## cyclo[CH(O)CHCHCHCH] adsorbed on Rh(111)
rev-vdW-DF2 results
minimum adsorbate–surface O–Rh distance: 1.98 Å
minimum adsorbate–surface C–Rh distance: 2.10 Å
O–C bond length in the adsorbate: 1.40 Å
longest carbon-carbon bond length in the adsorbate: 1.55 Å